{"formula": "Mg2Si2GeO8", "sg": "C2", "xc": "r2SCAN+D3(BJ)-ATM", "computed min. direct gap [eV]": 5.509}
{"formula": "ordered AlAs0.4P0.6", "sg": "R3m", "case": "(0001) in-plane biaxial strain of +1.5%", "xc": "HSE06", "computed min. direct gap [eV]": 2.844, "strain energy Es [meV atom⁻¹]": 5.530, "mean biaxial stress (tension positive) [GPa]": 2.696}